Computed values

PBE+U predicts that GeCr$_{2}$O$_{4}$ (I2$_{1}$2$_{1}$2$_{1}$) has a largest local magnetic moment (spin contribution) of 3.730 μ_B.

SevenNet-0 (machine-learned potential) gives ordered In$_{0.5}$GaAl$_{0.5}$O$_{3}$ (R3) a mean atomic volume of 10.4 Å³ per atom.

PBE gives ordered Al$_{0.75}$In$_{0.25}$ (Pm-3m) ((111)-plane biaxial strain: +0.75%) a mean atomic volume of 19.3 Å³ per atom.

PET-MAD-S 1.6 (machine-learned potential) predicts that PbAl$_{2}$ (P-3m1) has a mean atomic volume of 21.9 Å³ per atom.

LDA gives ordered MoS$_{1.5}$Te$_{0.5}$ (P3m1) (-0.75% [0001] uniaxial strain) a mean atomic volume of 18.4 Å³ per atom.

PET-MAD-S 1.6 (machine-learned potential) gives Al4SbPAs2 (Pm) (+1.5% uniaxial strain along [001]) a lowest q = 0 optical phonon frequency ν$_{opt}$ (minus sign if imaginary) of 59.47 cm-1.

PBE predicts that an atomically thin sheet of GeSb$_{2}$Te$_{4}$ has a cell parameter a of 4.257 Å, an average distance from each atom to its closest neighbor of 2.982 Å, a height difference Δz between the highest and lowest atoms of 11.12 Å, a distance from germanium to the closest atom in its first coordination shell of 2.831 Å and a longest Ge–X distance (X = first-shell neighbor) of 2.831 Å.

PBEsol predicts that Zn2HfSnO6 (R3) (+1.6% biaxial strain in the (11-20) plane) has a cell parameter a of 5.318 Å, a unit cell dimension c of 14.41 Å, a volumetric mass density of 7.511 g/cm³, an average distance from each atom to its closest neighbor of 2.002 Å, a distance from zinc to the closest atom in its first coordination shell of 1.973 Å and a longest Zn–X distance (X = first-shell neighbor) of 2.018 Å.

PBE+D3(BJ) gives AlAuI$_{4}$ (R-3m) (at 0.5 GPa) a DOS near E$_{F}$ (about ±0.2 eV) of 0.852 states/eV per atom.

PBE predicts that rock-salt HfC (Fm-3m) (biaxially strained by -2.4% in the (001) plane, cell otherwise fixed) (remark: without LO-TO splitting) has a highest phonon wavenumber at q = 0 (without LO–TO splitting) of 497 cm-1.

TPSS predicts that Al$_{5}$CuSe$_{8}$ (F-43m) has a theoretical bandgap energy of 0.89 eV.

PBE predicts that ordered Ge$_{1.5}$Si$_{1.5}$N$_{4}$ (Pm) has a reciprocal of the direction-averaged inverse hole effective mass of 1.348 m_e.

PBE gives Ge$_{2}$SiC (P-4m2) (biaxially strained by +2% in the (001) plane, cell otherwise fixed) a theoretical bandgap energy of 0.00 eV.

LDA gives rutile SnO$_{2}$ (strained +1.2% in shear between [001] and [100]) a theoretical bandgap energy of 1.14 eV. In the lab, unstrained SnO2 (P42/mnm) shows a band gap of 3.5 eV (approximate).

PBE+U gives Na4Cr3CoO8 (P2/m) a largest local magnetic moment (spin contribution) of 2.940 μ_B.

revTPSS gives ordered Hf$_{0.5}$Zr$_{0.5}$WNb (Imm2) (constrained to the HfZrW$_{2}$Mo$_{2}$ lattice) a theoretical bandgap energy of 0.00 eV.